r2SCAN on HSE06 geometries run on hexagonal La2O3 (P-3m1), Zr on La's site next to a vacancy of O, charge +2, spin 1/2, on the O site with 4 La at a mean 2.39 Å, about C3v symmetry, nucleus: O with 1 Zr at 2.14 Å and 3 La at 2.40 to 2.49 Å, 2.4 Å from the atom with the most spin, mean of 3 alike finished: quadrupole coupling eQVzz/h of ¹⁷O = -0.74 MHz, net spin on the atom (in its Voronoi cell) = 0.039 electrons
r2SCAN on HSE06 geometries run on rutile TiO2 (P42/mnm), interstitial H next to interstitial H, charge 0, spin 1, about C1 symmetry, nucleus: O with 3 Ti at 1.87 to 2.03 Å, 7.12 Å from the atom with the most spin (remark: the sign means little, as η is near 1) finished: quadrupole coupling eQVzz/h of ¹⁷O = 1.27 MHz